Compound & Symmetry & System & Theory & Remark & Result \\
\hline
diamond cubic Si & - & Mn at a substitutional site (MnSi), net spin 3 μB at charge 0 and 4 μB at charge -1 & HISS & may be a broken-symmetry spin state; such values missed their lab check & vertical PL energy, conduction band electron captured by the defect at q = 0 0.54 eV; vertical excitation energy from the defect level to the CBM, initial charge state -1 0.78 eV; vertical emission energy for radiative hole capture at charge state -1 0.65 eV; Franck-Condon photoionization energy for hole release from charge 0 0.88 eV \\
monoclinic ZrO$_2$ & P2$_1$/c, #14 & S-for-O substitution (SO), on the O site with 3 Zr neighbours at a mean 2.09 Å, net spin 1 μB at charge +1 and 0 μB at charge 0 & HISS & it has rearranged away from the named sites; one charge is never the lowest (negative U); such values missed their lab check & vertical PL energy, conduction band electron captured by the defect at q = +1 2.49 eV; vertical excitation energy from the defect level to the CBM, initial charge state 0 5.19 eV \\